initially bare Al(111), after adsorbing 1.2 O per nm², reaction H2O(g) → O(surface) + H2(g), 0.83 nm² cell
functional: rev-vdW-DF2//r2SCAN+rVV10
remark: r2SCAN+rVV10 missed its lab check
cumulative average reaction energy up to this coverage, starting from zero: -1.96 eV